First-principles data

K3Na3Cd3Sn2PbS12 (space group C2) | TPSSh (remark: doubtful: it includes the strain energy of another functional's geometry) | ΔE_mix vs. I-4 KNaCdSnS4 and I-4 KNaCdPbS4: 0.097 meV per atom